TPSSh run on In2Si2O7 (P21/m) finished: calculated minimum direct energy gap = 3.752 eV
mBEEF run on La3NbO7 (Cmcm, no. 63), [010] axis strained by +2.4%, remaining dimensions unchanged finished: calculated minimum direct energy gap = 3.619 eV